amorphous phase of InGaZnO4 (3 K/ps quench), Ga atom (neighbours O at 1.82, 1.85 and 1.85 Å; H at 1.66 Å; nearest metal Zn at 3.02 Å; 1.66 Å from the defect) at an O vacancy holding two H (charge +2; as one H on metal and a hydroxyl; the missing O was bonded to 1 In, 1 Ga and 1 Zn; nearest metals In at 2.0 Å, Ga at 2.0 Å, Zn at 2.5 Å, Zn at 2.9 Å and Ga at 2.9 Å) | LAK ΔSCF on r²SCAN geometries (remark: not checked against measurements; a learned potential made the glass; without the cell's charged background, about 0.2 eV higher per unit of positive charge) | core-level Ga 2p binding-energy shift (relative to its element's mean in the defect-free film): 0.38 eV
amorphous-phase Ga2O3, Ga atom (neighbours O at 1.90, 1.90, 1.92 and 1.98 Å; H at 1.67 Å; nearest metal Ga at 2.74 Å; 1.67 Å from the defect) at an O vacancy holding two H (charge 0; as two H on metals; the missing O was bonded to 4 Ga; nearest metals Ga at 1.8 Å, Ga at 2.1 Å, Ga at 2.2 Å, Ga at 2.3 Å and Ga at 3.2 Å) | HSE06 ΔSCF on r²SCAN geometries (remark: not checked against measurements; a learned potential made the glass) | core-level Ga 2p binding-energy shift (relative to its element's mean in the defect-free film): -0.17 eV